r2SCAN+rVV10 predicts that a free-standing (111) slab of monoclinic (P21/c) HfO$_{2}$ with 3 cation layers (nothing adsorbed on either face) (remark: not checked against measurements; the k-mesh can miss a band edge) has a bulk-referenced electron affinity (average of the two surfaces) of 2.82 eV.
BEEF-vdW on rescaled rev-vdW-DF2 geometries gives one Hf atom replacing one Al atom 1.1 Å under the Al-terminated (110) face of Al$_{3}$Ti (remark: the same calculation in rev-vdW-DF2 missed its lab check on pure metals) a ΔE$_{sub}$ (Hf from Hf(s), Al to Al(s)) of 0.54 eV and an impurity segregation energy, E(this site) − E(same site type 4.0 Å deep) of 0.01 eV.
HSE06-D3(BJ)//r2SCAN+rVV10 gives the reaction Al(Me2amd)2* + F* → Al vacancy + AlF(Me2amd)2(g) (Me2amd = N,N'-dimethylacetamidinate) at a top Al atom (originally bonded to 2 O and 2 F) on amorphous Al2O3 with 7.2 F per nm² (1.11 nm² cell) (remark: not checked against measurements; crowded by its periodic images; one patch of a glass that a learned potential made; the surface is metastable, as it has a lower form) a ΔE$_{des}$ of the etch product of 3.21 eV.
r2SCAN+rVV10 predicts that AsH3 adsorbed on Si(100)-(2×1), with one H on each dimer atom (1.18 nm² cell) (remark: not checked against measurements) has a molecular E$_{ads}$, negative for exothermic adsorption of -0.20 eV.